DFT results

Calculations on a sheet of BiSbSe2Te (C2/m) (2L) with PBE+D3(BJ) yield an electron affinity of 4.73 eV.

With PBE+D3, we obtain for Hg6SeTe5(010) (Cm) (13.7 Å thick film) an electron affinity of 4.49 eV.